When chalcopyrite ZnSiAs2 is calculated with HSE06 with spin-orbit coupling where it matters, over all directions, the me* is 0.35 m₀.
When the strontium zinc oxide Sr2Zn3O5 [Amm2] (carriers: both) is calculated with HSE06 with spin-orbit coupling where it matters, over all directions, the me* is 0.35 m₀.
When the lanthanum yttrium sulfide LaY3S6 [P21/m] is calculated with r2SCAN+rVV10, without spin-orbit coupling, over all directions, the me* is 0.74 m₀.
When SrGeO3 [Pm-3m] is calculated with r2SCAN, without spin-orbit coupling, over all directions, the me* is 0.19 m₀.
When the thallium indium gallium telluride TlIn2GaTe4 [I222] is calculated with HSE06 with spin-orbit coupling where it matters, over all directions, the me* is 0.56 m₀.
We ran r2SCAN on Hf2(CN2)N2 [P-3m1] and found that its me* is 0.89 m₀.
We ran HSE06 with spin-orbit coupling where it matters, over all directions on tetragonal TlInTe2 [I4/mcm] and found that its me* is 0.56 m₀.
When pyrite-type SnN2 is calculated with HSE06 with spin-orbit coupling where it matters, the me* is 0.69 m₀.
When the potassium beryllium oxide K2BeO2 [P21/c] is calculated with r2SCAN, without spin-orbit coupling, over all directions, the me* is 0.48 m₀.
We ran r2SCAN+rVV10, without spin-orbit coupling, over all directions on V2MoO8 [Cmm2] and found that its me* is 1.26 m₀.
When RbCO2N4 [P-1] is calculated with r2SCAN (remark: or more), the me* is 50.00 m₀.
We ran r2SCAN+rVV10, without spin-orbit coupling, over all directions on the indium aluminum selenide InAlSe3 [P61] and found that its me* is 0.63 m₀.
We ran r2SCAN on the potassium magnesium tin telluride K2MgSnTe4 [I-42m] and found that its me* is 0.45 m₀.
We ran r2SCAN+rVV10, without spin-orbit coupling, over all directions on Li2CdGeS4 [Pmn21] and found that its me* is 0.30 m₀.
When Cd4ZnSe5 [R3m] is calculated with r2SCAN+rVV10, without spin-orbit coupling, over all directions, the me* is 0.11 m₀.
We ran HSE06 with spin-orbit coupling where it matters, over all directions on orthorhombic perovskite NaTaO3 [Pnma] (carriers: electrons) and found that its me* is 0.54 m₀.